Computed values

Ti [P63/mmc], free-standing 1.16 nm diameter [2-1-10] nanowire, 18 atoms per repeat, 300 K, current along the wire, by projection on atomic spheres; DFT (r2SCAN) (remark: partly reconstructed from the ideal cut; a lower magnetic state may have been missed; magnetic here, unlike the bulk, perhaps spuriously); proportion of the total ballistic conductance G_bal on atoms with reduced coordination: 71.0 %
orthorhombic TiSi2 [Fddd], freestanding 3.09-nm-thick (010)-oriented thin film, with a the shortest axis and c the longest, 45 atomic layers, both faces Si-terminated and cut 0.72 Å above the next Ti layer, 300 K, current along [100], by projection on atomic spheres; DFT (r2SCAN); relative contribution of atomic layer 13 from the top (silicon) to the ballistic conductance: 0.5 %; relative contribution of atomic layer 14 from the top (titanium) to the ballistic conductance: 4.9 %; relative contribution of atomic layer 15 from the top (silicon) to the ballistic conductance: 0.6 %; relative contribution of atomic layer 16 from the top (silicon) to the ballistic conductance: 0.6 %; relative contribution of atomic layer 17 from the top (titanium) to the ballistic conductance: 5.2 %; relative contribution of atomic layer 18 from the top (silicon) to the ballistic conductance: 0.5 %